DFT results

Compound	Symmetry	Theory	Remark	Energy of mixing ΔE<sub>mix</sub> (reference states: TaSe<sub>2</sub> and TaS<sub>2</sub>, both in space group P-3m1) [meV per atom]
trigonal ordered TaSe<sub>1.5</sub>S<sub>0.5</sub>	P3m1	DFT (LDA)	doubtful: it includes the strain energy of another functional's geometry	2.925
Ta2SeS3	P3m1	DFT (LDA)	doubtful: it includes the strain energy of another functional's geometry	3.598